DFT results

Within r²SCAN, RbSrPt4 (Cmmm) is found to have a total magnetic moment per atom of 0.00 μ_B/atom.

Mg2TiRh5B2 (P4/mbm) was studied in r²SCAN, where its total magnetic moment per atom equals 0.00 μ_B/atom.

Within PBE, Ca2Hf3Zr2O12 (P-1) is found to have a volumetric mass density of 6.74 g/cc, an E_compound − E_competing phases of 23 meV/atom and an atomization energy per atom of 7.20 eV/atom.

Within r²SCAN, RuAsSe (P213) is found to have a largest atom-resolved magnetic moment of 0.48 μB, a magnetic polarization J of 0.16 T, a magnitude of the spin polarisation P at the Fermi energy of 17 % and an energy of the lowest non-ferromagnetic order relative to the ferromagnetic state of 11.6 meV per magnetic atom.